First-principles data

Ba2CaMoO6 (Fm-3m); hybrid DFT (HSE06); computed direct band gap: 3.51 eV
KCr22S36 (#2); r²SCAN+U; ρ_calc: 3.25 g/cm3; decomposition energy (negative if stable): 57 meV atom⁻¹; density of states at the Fermi energy: 0.41 per eV per atom
W3NiB3 (#63); DFT (r2SCAN); formation energy from the elements: -0.44 eV per atom
GdIn17As6Se36 (#1); r²SCAN+rVV10; B_0: 25 GPa
NbW2B (#63), (111) facet; DFT (r2SCAN); vacuum work function: 4.66 eV
Li2GeO3 (C2/c); DFT (r2SCAN); ρ_calc: 4.45 g/cm3; decomposition energy (negative if stable): -42 meV atom⁻¹; E_coh per atom: 4.73 eV per atom [observed: Li2GeO3 (orthorhombic, Cmc21): density 3.53 g/cm³]
Y7CmSi8O28 (P1); DFT (r2SCAN); ρ_calc: 4.48 g/cm3; decomposition energy (negative if stable): 8 meV atom⁻¹; E_coh per atom: 6.88 eV per atom
TiFeCo (#74), (211) facet; DFT (r2SCAN); vacuum work function: 4.17 eV